Formula & Space group & experimental value & Functional & Formation enthalpy [eV/atom] \\
\hline
AgTaO$_{3}$ & R3c, No. 161 & - & HSE06, corrected for spin-orbit coupling & -2.08 \\
YbAs & Fm$\bar{3}$m, No. 225 & formation enthalpy = -61.8 kcal/mol (NaCl structure) & revTPSS & -1.29 \\
H-phase Ti$_{2}$CS & - & - & r2SCAN+D3 & -1.47 \\
beta-Ga2Se3 & Cc & Ga2Se3 (cubic, F-43m): formation enthalpy = -408.8 kJ/mol (298 K) & DFT-PBEsol & -0.56 \\